Calculated properties

Al₄PAs₂Sb [Pm] (+1.6% strain applied along the [001] axis) was studied in HSE06, where its calculated lowest direct band-gap energy E_dir equals 1.381 eV. GeSi₇ [I4̄2m] was studied in PET-MAD-S 1.6 (machine-learned potential), where its compression modulus equals 85 GPa. half-Heusler LuNiSb [F-43m] was studied in HSE06, where its calculated lowest direct band-gap energy E_dir equals 1.666 eV. RhCo3 [P21/m] was studied in LDA, where its formation energy per atom equals 0.06 eV atom⁻¹. rocksalt HfN was studied in LDA, where its density of states within about 0.2 eV of the Fermi energy equals 0.294 states/eV per atom and its ⟨vF⟩ equals 11.18 10⁵ m/s. Al₁₁Nb₂Ti₃ [P4mm] was studied in PET-MAD-S 1.6 (machine-learned potential), where its cell volume per atom equals 15.8 Å3/atom. Within PBE+D4, cubic perovskite AlLaO₃ (uniaxially strained by +3% along [110], zero transverse strain) is found to have an electron effective mass of 0.57 m0. Within PET-OMAD-S (machine-learned potential), orthorhombic PdGe (+3.6% shear deformation between [100] and [001]) is found to have a strain energy of 4.990 meV/atom and a shear stress τ of 2.749 GPa. Within PBE+D3(BJ), SiC3 [Imm2] is found to have a hole effective mass (harmonic mean over directions) of 0.534 m0. Within HSE06@PBE, WO₃ [Cmcm] (-2% strain applied along the [100] axis) is found to have a calculated electronic band gap of 3.04 eV. When WO3 (P21/c) is measured, the band gap is 2.8 eV (n-type). Ga [Cmce] was studied in PBE (remark: doubtful), where its ⟨vF⟩ equals 7.245 10⁵ m/s. Within GFN1-xTB (tight binding), WNbS₂Se₂ [P6̄m2] is found to have a minimum optical phonon frequency ω_min at the Γ point (imaginary modes negative) of 14.74 cm^-1. MnNi2Zn [Pmmm] was studied in LDA, where its density of states within about 0.2 eV of the Fermi energy equals 0.472 states/eV per atom, its ⟨vF⟩ equals 4.189 10⁵ m/s, its spin polarization near the Fermi level equals 3.67 % and its maximum spin magnetic moment on a single atom equals 3.226 Bohr magnetons. RbCsH₂ [P4/mmm] was studied in PET-OMat-S (machine-learned potential) (remark: without LO-TO splitting), where its highest optical phonon frequency at Γ equals 689 cm^-1. MgCd2GeO4 [P3m1] was studied in MACE-MPA-0 (machine-learned potential), where its cell volume per atom equals 15.0 Å3/atom. W₅ZrN₆ [C2/m] was studied in PBEsol, where its ⟨d⟩ from the W site to its 6 NNs equals 2.243 angstrom.